Simulation summary

compound & space group & system & theory & result \\
\hline
orthorhombic ordered Sr$_{0.5}$Ca$_{0.5}$MgAg$_{2}$ & Pmm2 & biaxial ε$_{∥}$ = +1.2%, (010) plane & r²SCAN & density of states within about 0.2 eV of the Fermi level 0.444 states/eV per atom; energy relative to the unstrained cell 1.281 meV/atom; mean in-plane stress, positive in tension 0.783 GPa \\
orthorhombic PdPtCo$_{2}$ & Pmmm & same cell size and shape as Co$_{2}$PtCu & LDA & density of states within about 0.2 eV of the Fermi level 1.051 states/eV per atom; mean Fermi velocity 3.477 10⁵ m/s; spin polarisation near the Fermi level -53.24 %; largest spin moment on one atom 1.685 μB; magnetocrystalline anisotropy (positive for an easy axis) 0.254 meV/atom; magnetocrystalline anisotropy per volume (positive for an easy axis) 3.506 MJ/m³ \\
cubic Ru$_{2}$CoSb & Fm$\bar{3}$m & biaxial ε$_{∥}$ = +1%, (111) plane & GGA-PBEsol & density of states within about 0.2 eV of the Fermi level 1.058 states/eV per atom; mean Fermi velocity 2.105 10⁵ m/s; spin polarisation near the Fermi level -41.01 %; largest spin moment on one atom 1.796 μB; magnetocrystalline anisotropy (positive for an easy axis) -0.015 meV/atom; magnetocrystalline anisotropy per volume (positive for an easy axis) -0.166 MJ/m³ \\
cubic GaRhLi$_{2}$ & F$\bar{4}$3m & biaxial ε$_{∥}$ = -2.4%, (001) plane & HSE12s & density of states within about 0.2 eV of the Fermi level 0.270 states/eV per atom; mean Fermi velocity 9.267 10⁵ m/s; mean in-plane stress, positive in tension -1.214 GPa \\